When the tetragonal Pd4Te(101) surface (P-42_1c) (7.9 Å film) is calculated with DFT-LDA, the workfunction is 4.8 eV. When the (110) surface of Ti3IrO (Cmcm) (11.4 Å film) is calculated with r2SCAN meta-GGA (remark: doubtful: the cells may differ in a second way, such as a distortion that only some of them made, so their differences needn't come from the stated change), the workfunction is 3.5 eV. We ran DFT-LDA on the (100) surface of MgLaPd2Al (P4/nmm) (12.8 Å film) and found that its workfunction is 3.7 eV. We ran r2SCAN meta-GGA on the monoclinic Pd8Zn2Sb(110) surface (C2/m) (11.6 Å film) and found that its workfunction is 4.5 eV. We ran HSEsol on the tetragonal Zr4N3(100) surface (I4/mmm) (9.1 Å film) and found that its workfunction is 2.7 eV. We ran r2SCAN meta-GGA on the monoclinic TiPt2CuAl2(110) surface (P2/m) (3.8 Å film) and found that its workfunction is 4.3 eV. We ran HSE06 hybrid DFT on the tetragonal Sn4SbAs2(101) surface (I-42m) (5.2 Å film) and found that its workfunction is 4.5 eV. We ran DFT (PBEsol) on the rhombohedral Sc4RhPd2Ga(10-10) surface (R-3m) (6.7 Å film) and found that its workfunction is 3.5 eV. We ran HISS on the tetragonal Co3Ni2Si5(110) surface (P4/mmm) (7.9 Å film) and found that its workfunction is 4.9 eV. When the orthorhombic ScWO4(010) surface (Cmmm) (13.9 Å film) is calculated with HSE06 hybrid DFT, the workfunction is 4.4 eV. We ran SOGGA on the hexagonal Ru5Rh(11-20) surface (P-6m2) (8.1 Å film) and found that its workfunction is 4.5 eV. We ran r2SCAN meta-GGA on a (100) slab of Fe3Ir8 (about 8 Å thick ({510} on the underlying cubic axes), with Pt for the outermost Ir) (remark: doubtful) and found that its workfunction is 5.1 eV.